formula, case, functional, remark, "base-10 logarithm of the surface mass-transport coefficient δD in cm³ s⁻¹ in the [100] direction at 100 °C, stoichiometric material", "base-10 logarithm of the surface mass-transport coefficient δD in cm³ s⁻¹ in the [100] direction at 300 °C, stoichiometric material", "base-10 logarithm of the surface mass-transport coefficient δD in cm³ s⁻¹ in the [100] direction at 400 °C, stoichiometric material"
Ir surface vacancy on MnP-structured IrSi(010) with mixed Ir–Si termination, bulk-terminated surface, RPBE + transition-state theory with r2SCAN vibrations, "the same calculation in r2SCAN missed its lab check on pure metals' adatoms; the perfect crystal would probably distort at 0 K; a lower path may exist; this ideal face wouldn't be stable in equilibrium; the crystal distorts easily, so it may depend on the cell; may not be converged with the cell's size", -33.0, -25.1, -22.9